Computed values

Calculations on gaseous Te(tBu)F (name: (tert-butyl)fluorotellurium) with binary-encounter-Bethe (BEB) theory on Hartree-Fock orbitals with an ωB97M-V threshold (remark: this method missed its lab check) yield a peak electron-impact total ionization cross section (TICS) of 15.8 Å².
With binary-encounter-Bethe (BEB) theory on G0W0 levels//ωB97X-D3(BJ), we obtain for gaseous PbF (name: lead monofluoride) (remark: this method missed its lab check; too low, as an outer core shell is left out) a peak electron-impact total ionization cross section (TICS) of 5.64 Å².
Calculations on gaseous MgClBr (name: bromochloromagnesium) with binary-encounter-Bethe (BEB) theory on Hartree-Fock orbitals with an ωB97M-V threshold (remark: this method missed its lab check) yield a peak electron-impact total ionization cross section (TICS) of 9.90 Å².
With binary-encounter-Bethe (BEB) theory on G0W0 levels//ωB97X-D3(BJ), we obtain for gaseous MoO2(NEtMe) (name: (ethylmethylamido)dioxomolybdenum) (remark: not checked against measurements) a peak electron-impact total ionization cross section (TICS) of 18.9 Å² and an electron kinetic energy at the ionisation cross-section peak (E_peak) of 80 eV.
Calculations on gaseous AlCl3(OH2) (name: aquatrichloroaluminium) with binary-encounter-Bethe (BEB) theory on Hartree-Fock orbitals with an ωB97M-V threshold (remark: this method missed its lab check) yield a peak electron-impact total ionization cross section (TICS) of 13.8 Å².
Calculations on gaseous In(allyl) (name: (allyl)indium) with binary-encounter-Bethe (BEB) theory on Hartree-Fock orbitals with an ωB97M-V threshold (remark: this method missed its lab check; a structure keeps a stray imaginary mode) yield a peak electron-impact total ionization cross section (TICS) of 12.4 Å².
With binary-encounter-Bethe (BEB) theory on G0W0 levels//ωB97X-D3(BJ), we obtain for gaseous SCl3 (name: sulfur trichloride) (remark: this method missed its lab check) a peak electron-impact total ionization cross section (TICS) of 14.1 Å².
With binary-encounter-Bethe (BEB) theory on G0W0 levels//ωB97X-D3(BJ), we obtain for gaseous Ni(C2Me2)(CO)3 (name: (2-butyne)tricarbonylnickel) (remark: not checked against measurements) a peak electron-impact total ionization cross section (TICS) of 23.0 Å² and an electron kinetic energy at the ionisation cross-section peak (E_peak) of 92 eV.